Calculated properties

formula	symmetry	system	method	volume [Å³/atom]
trigonal C2Lu2Mg	#164	-	DFT (r2SCAN)	15.1
BaCo2B2	I4/mmm	-	DFT (r2SCAN)	14.9
CdSnZn2Te4	C2/m	+3% biaxial strain in the (010) plane	PET-OMat-S (machine-learned potential)	28.0
orthorhombic Mo4TaW3	#47	-	hybrid DFT (HSE06)	15.8
Zr2CP	P4/mmm	-	DFT (r2SCAN)	15.9
Sr2MgCd3In2Sn2	C2	-	PET-OMAD-S (machine-learned potential)	26.8
Rh3P3I5Cl	P31m	-	DFT (LDA)	23.7
rhombohedral BrH3S	#160	+3% uniaxial strain parallel to [1-100]	PET-OMat-S+D3(BJ) (machine-learned potential)	14.9